Calculated properties

DFT-r2SCAN run on an O vacancy near the interface of SiO2 on relaxed Si0.5Ge0.5(001), 3.1 Å into the amorphous SiO2 from interface 1, at a site bonded to 2 Si (remark: one site in one model; one charge is only metastable; the same calculation in HSE06 missed its lab check) finished: defect transition level (+1/0) above EV of Si0.5Ge0.5 = -2.78 eV